Simulation summary

borophosphosilicate glass (Si28B6P4O75, B:P:Si = 3:2:14), reaction B-O + HF → B-F + H-O of one molecule with one B-O bond, at one 1.37 Å bond picked for a low transition state, with the attacked B bonded to 3 O, and the leaving O to 1 B and 1 Si at an angle of 127° to the bond, in the product
functional: r²SCAN+rVV10
remark: the glass is a bond-switching model
distance from the attacked B to the leaving O: 2.23 Å
distance from the attacked B to the molecule's F: 1.34 Å
distance from the molecule's F to the transferred H: 3.05 Å
distance from the leaving O to the transferred H: 0.98 Å